Simulation summary

According to HSE06, LaAlP2O6 (space group R-3m) (at 10 GPa) has a theoretical direct band gap of 4.411 eV.
According to DD-PBE0, scheelite CaWO4 has a theoretical direct band gap of 6.426 eV.
At the DD-RSH-CAM level, LiSb3O4Br2 (space group Amm2) (ε_biax = +2% in the (100) plane, all other strains zero) shows a theoretical direct band gap of 3.832 eV.
According to HSE06+D3, C2H6Cl5SeTa (space group Cmc21) has a theoretical direct band gap of 3.318 eV.
At the LDA level, Si4H8N2S2 (space group C2/c) (ε_biax = -3% in the (100) plane, all other strains zero) shows a theoretical direct band gap of 3.319 eV.
According to HSE06+D3(BJ), tetragonal BiOI (space group P4/nmm) has a theoretical direct band gap of 2.515 eV and a reciprocal of the direction-averaged inverse hole effective mass of 0.617 m_e. Measurements on it find a smallest direct gap of 1.94 eV (298 K, optical absorption).
At the HSE06 level, InGaPAs (space group Pmm2) ((001)-plane biaxial strain: -1.6%) shows a theoretical direct band gap of 1.183 eV, a total energy per atom referenced to zero strain of 4.416 meV per atom and an average in-plane normal stress (+ tensile, − compressive) of -1.866 GPa.
At the HSE06+D3 level, CaAgTeBr (space group R-3m) (in the CaAgTeI lattice) shows a theoretical direct band gap of 2.601 eV and a reciprocal of the direction-averaged inverse hole effective mass of 0.551 m_e.
At the r2SCAN-L level, ordered In0.6Al0.4As (space group R3m) shows a theoretical direct band gap of 0.641 eV.
At the PBEsol0 level, In7GaTe3Se5 (space group P3m1) (at 1.5 GPa) shows a theoretical direct band gap of 1.141 eV.
According to M11, Cd3Hg3S2Se4 (space group P3m1) has a theoretical direct band gap of 4.812 eV.
According to revPBE0, the rubidium silver phosphide Rb2AgP (space group Cmcm) has a theoretical direct band gap of 2.490 eV.